iron(III) phosphite in P63/m, hexagonal, at a temperature of 600 K | r2SCAN+U | lattice thermal conductivity: 2.1 W/(m K) | isotopically pure lattice thermal conductivity: 2.1 W/(m K) | lattice thermal conductivity in 100 nm grains: 1.8 W/(m K) | lattice thermal diffusivity: 0.79 mm²/s | heat capacity weighted anharmonic linewidth percent of frequency: 4.3
Ca(PF6)F in P-1, triclinic, at a temperature of 300 K | DFT-r2SCAN | lattice thermal conductivity (a): 2.4 W/(m K) | lattice thermal conductivity (b): 1.5 W/(m K) | lattice thermal conductivity (c): 1.4 W/(m K)
yttrium metaphosphate in C2221, orthorhombic, at a temperature of 300 K | DFT-r2SCAN | lattice thermal conductivity: 1.9 W/(m K) | isotopically pure lattice thermal conductivity: 1.9 W/(m K) | lattice thermal conductivity in 100 nm grains: 1.7 W/(m K) | lattice thermal diffusivity: 0.93 mm²/s | heat capacity weighted anharmonic linewidth percent of frequency: 2.5
tetragonal strontium magnesium tungstate, at a temperature of 300 K | DFT-r2SCAN | lattice thermal conductivity: 2.0 W/(m K) | isotopically pure lattice thermal conductivity: 2.0 W/(m K) | lattice thermal conductivity in 100 nm grains: 1.9 W/(m K) | lattice thermal diffusivity: 0.75 mm²/s | heat capacity weighted anharmonic linewidth percent of frequency: 5.8
BaSr(CO3)2 in C2/c, at 300 K | DFT-r2SCAN | lattice thermal conductivity (a): 1.5 W/(m K) | lattice thermal conductivity (b): 1.6 W/(m K) | lattice thermal conductivity (c): 1.4 W/(m K)
alpha-GaPO4 in P3121, at 300 K | DFT-r2SCAN | lattice thermal conductivity (a): 3.9 W/(m K) | lattice thermal conductivity (b): 3.9 W/(m K) | lattice thermal conductivity (c): 7.1 W/(m K)
C3H4LiN7O in P-1, at 300 K | r2SCAN+rVV10 | lattice thermal conductivity (a): 4.0 W/(m K)
GeSi2O6 in C2/c, at 300 K | DFT-r2SCAN | lattice thermal conductivity: 5.8 W/(m K) | isotopically pure lattice thermal conductivity: 5.8 W/(m K) | lattice thermal conductivity in 100 nm grains: 4.7 W/(m K) | lattice thermal diffusivity: 3.1 mm²/s | heat capacity weighted anharmonic linewidth percent of frequency: 1.8